First-principles data

r2SCAN predicts that Ba$_{4}$O$_{8}$SbY in No. 65 (remark: has imaginary modes; without LO-TO splitting) has a highest Γ-point phonon frequency of 744 1/cm.

r2SCAN predicts that Hf$_{2}$O$_{5}$Se$_{2}$Y$_{2}$ in No. 139 (remark: without LO-TO splitting) has a highest Γ-point phonon frequency of 859 1/cm.

r2SCAN predicts that Cs2Mo3O10 in C2/c (remark: without LO-TO splitting) has a highest Γ-point phonon frequency of 982 1/cm.

r2SCAN gives CuLaS$_{2}$ in No. 14 (remark: without LO-TO splitting) a highest Γ-point phonon frequency of 300 1/cm.

r2SCAN gives BNi$_{3}$ in No. 63 (remark: without LO-TO splitting) a highest Γ-point phonon frequency of 603 1/cm.

r2SCAN gives BiO$_{4}$Sc in No. 13 (remark: without LO-TO splitting) a highest Γ-point phonon frequency of 674 1/cm.

r2SCAN predicts that α-B$_{3}$O$_{6}$Pr (remark: without LO-TO splitting) has a highest Γ-point phonon frequency of 1436 1/cm.

r2SCAN gives Ba$_{3}$N$_{8}$O$_{6}$P$_{6}$ in No. 147 (remark: without LO-TO splitting) a highest Γ-point phonon frequency of 1227 1/cm.

r2SCAN predicts that Bi$_{6}$O$_{8}$S in No. 148 (remark: without LO-TO splitting) has a highest Γ-point phonon frequency of 626 1/cm.

r2SCAN predicts that GeIrO$_{6}$Sr in No. 163 (remark: without LO-TO splitting) has a highest Γ-point phonon frequency of 732 1/cm.

r²SCAN+rVV10 predicts that BaGa$_{2}$GeSe$_{6}$ in No. 1 (remark: without LO-TO splitting) has a highest Γ-point phonon frequency of 293 1/cm.

r2SCAN predicts that Ag$_{3}$O$_{4}$P in No. 121 (remark: has imaginary modes; without LO-TO splitting) has a highest Γ-point phonon frequency of 973 1/cm.

r2SCAN predicts that IrSSn in No. 14 (remark: without LO-TO splitting) has a highest Γ-point phonon frequency of 327 1/cm.

r²SCAN+rVV10 gives LiH4IO6·H2O in P-1 (remark: without LO-TO splitting) a highest Γ-point phonon frequency of 3688 1/cm.

r2SCAN predicts that yttrium aluminium monoclinic (Al$_{2}$O$_{9}$Y$_{4}$) (remark: without LO-TO splitting) has a highest Γ-point phonon frequency of 901 1/cm.

r2SCAN gives Cu$_{3}$O$_{6}$Sc in No. 65 (remark: without LO-TO splitting) a highest Γ-point phonon frequency of 686 1/cm.